Simulation summary

Calculations on Fm-3m HfN(100) on P4/nmm BiOF(001) with r2SCAN+rVV10 with HSE06 band edges (remark: this method failed a lab check: a barrier's change between two metals on one substrate) yield a p-type Schottky barrier height of 3.91 eV. Calculations on crystalline Ta3AlC4 on amorphous Al2O3 with 4.5 O/nm² between them with r2SCAN with HSE06 band edges (remark: a learned potential made the glass; doubtful) yield a p-type Schottky barrier height of 4.338 eV.